Simulation summary

DFT-r2SCAN run on YN in P63/mmc, neutral Y vacancy, 48-atom cell, N-rich finished: energy of formation = 5.93 eV
DFT-PBE run on Pt2GeSi in Pmma, neutral Si-on-Ge antisite, 32-atom cell, from the pure elements (remark: doubtful: it includes the strain energy of another functional's geometry) finished: energy of formation = -0.76 eV
SevenNet-l3i5 (machine-learned potential) run on TiTaNbC3 in Pm, No. 6, V(C)[0] (site 3 of 6), vs. pure elements, 24 atoms/cell finished: energy of formation = 0.76 eV
DFT-PBE run on B-type Sc2O3 in C2/m, neutral O vacancy (site 1 of 5), 45-atom cell, Sc-rich finished: energy of formation = 0.32 eV
MACE-MPA-0 (machine-learned potential) run on 3R graphite (carbon), Li(i)[0], -0.75% biaxial (0001) strain, 32-atom supercell, elemental reference states (remark: doubtful: it includes the strain energy of another functional's geometry) finished: energy of formation = 0.16 eV
PBE+D3(BJ) run on Cs2AgInBr6 in I4/mmm, neutral Cs vacancy, 30-atom cell, from the pure elements (remark: doubtful: it includes the strain energy of another functional's geometry) finished: energy of formation = 5.07 eV
SCAN run on ordered Mg0.5Zn0.5O in R-3m, No. 166, Li(i)[0], vs. pure elements, 28 atoms/cell (remark: doubtful: it includes the strain energy of another functional's geometry) finished: energy of formation = 3.19 eV
PET-OMat-S (machine-learned potential) run on cubic strontium titanate, V(Ti)[0], vs. pure elements, 35 atoms/cell finished: energy of formation = 14.57 eV
PET-OMat-S (machine-learned potential) run on VTaNbC3 in P-1, No. 2, v(Ta)[0], vs. pure elements, 24 atoms/cell finished: energy of formation = 4.38 eV
MS2 run on ordered Ge0.625Si0.375 in P3m1, No. 156, V(Ge)[0] (site 1 of 5), 32-atom supercell, Ge-rich conditions (remark: doubtful: it includes the strain energy of another functional's geometry) finished: energy of formation = 2.75 eV
SevenNet-0 (machine-learned potential) run on ordered Hf0.5Zr0.5O2 in P-4m2, No. 115, V(Hf)[0], vs. pure elements, 24 atoms/cell finished: energy of formation = 15.77 eV
PET-OMat-S (machine-learned potential) run on gallium telluride, V(Ga)[0] in a sheet, 36-atom supercell, Te-rich conditions finished: energy of formation = 1.05 eV
DFT-PBE run on silver chromium diselenide in R3m, No. 160, Ag(Cr)[0], +1% biaxial (0001) strain, 28-atom supercell, elemental reference states finished: energy of formation = 1.77 eV
DFT-PBE run on diplatinum silicide in I4/mmm, No. 139, V(Si)[0], 24-atom supercell, Pt-rich conditions (remark: doubtful: it includes the strain energy of another functional's geometry) finished: energy of formation = 0.17 eV
DFT-r2SCAN run on Li2CdSiGe2 in R3m, No. 160, Ge(Si)[0], vs. pure elements, 24 atoms/cell (remark: doubtful: it includes the strain energy of another functional's geometry) finished: energy of formation = -0.29 eV
PET-OMAD-S (machine-learned potential) run on ordered Hf0.5Ti0.5Si2 in Amm2, No. 38, V(Si)[0] (site 3 of 4), vs. pure elements, 30 atoms/cell finished: energy of formation = 1.70 eV
r²SCAN+SOC run on Hg3Zn2CdS3Se3 in P31m, No. 157, Hg(Se)[0], vs. pure elements, 36 atoms/cell (remark: doubtful: it includes the strain energy of another functional's geometry) finished: energy of formation = 2.83 eV
AM05 run on ZrTi3N4 in Pm-3m, neutral Zr vacancy, 32-atom cell, from the pure elements (remark: doubtful: it includes the strain energy of another functional's geometry) finished: energy of formation = 4.03 eV
optB88-vdW run on In3As2Sb in I-4m2, No. 119, V(As)[0], vs. pure elements, 30 atoms/cell (remark: doubtful: it includes the strain energy of another functional's geometry) finished: energy of formation = 1.88 eV
DFT (LDA) run on magnesium aluminate spinel in Fd-3m, No. 227, V(Al)[0], vs. pure elements, 28 atoms/cell finished: energy of formation = 12.98 eV
PET-MAD-S 1.6 (machine-learned potential) run on ordered Hf0.5Ti0.5MoSi2 in C2/m, No. 12, Mo(Ti)[0], vs. pure elements, 32 atoms/cell finished: energy of formation = 0.70 eV
SevenNet-l3i5+D3(BJ) (machine-learned potential) run on Ag5O6I in R-3c, No. 167, I(Ag)[0] (6-fold site), vs. pure elements, 24 atoms/cell finished: energy of formation = 0.10 eV
DFT-PBEsol run on HfCoNiSi2 in C2/m, No. 12, V(Si)[0] (next to 1 Co, 3 Ni and 1 Si), vs. pure elements, 30 atoms/cell finished: energy of formation = 2.81 eV
DFT-PBEsol run on HfSTe, V(Hf)[0] in a sheet, vs. pure elements, 36 atoms/cell (remark: doubtful) finished: energy of formation = 4.42 eV